Computed values

According to HSE06 on r2SCAN+rVV10 geometries, an M-phase (P21/c) ZrO2 (-101) film with 8 layers of metal ions and vacuum on both sides (bare surfaces) (remark: not checked against measurements; the k-mesh can miss a band edge) has an electron affinity (from the bulk band edge, mean of both faces) of 2.12 eV. At the r2SCAN+rVV10 level, an unsupported (111) nanosheet comprising 5 cationic layers of orthorhombic Pca21-HfO2 (polar c axis, coverage of 3 NH3 per 45 Å² on each face) (remark: not checked against measurements; sensitive to the arrangement of H; the k-mesh can miss a band edge) shows an electron affinity (from the bulk band edge, polarization's positive face) of -1.15 eV and an electron affinity (from the bulk band edge, polarization's negative face) of 0.44 eV.